DFT results

Crystal; System; Method; Remark; Reaction threshold energy from thermochemistry at 0 K [eV]
the gas-phase dissociative ionization e⁻ + MoCl5(NHMe2) → MoCl5⁺ + HNMe2 + 2 e⁻; -; B2GP-PLYP-D3(BJ)//ωB97X-D3(BJ); not checked against measurements; 10.15
the gas-phase dissociative electron attachment e⁻ + Mn(OH)(CO)3 → Mn(OH)(CO)2⁻ + CO; -; r²SCAN-D4//ωB97X-D3(BJ); "not checked against measurements; the double hybrid and the other functionals disagree; a ground state's spin is unsure"; 0.42
the gas-phase ion-pair formation e⁻ + tBuCHO → CH3C(CH2)(CH3)CHO⁺ (rearranged) + H⁻ + e⁻; parent molecule: 2,2-dimethylpropanal; ωB97M-V//ωB97X-D3(BJ); not checked against measurements; 10.19
the gas-phase dissociative ionization e⁻ + SiH2(OEt)2 → SiH(OEt)2 + H⁺ + 2 e⁻; -; PBE0-D3(BJ)//ωB97X-D3(BJ); not checked against measurements; 17.46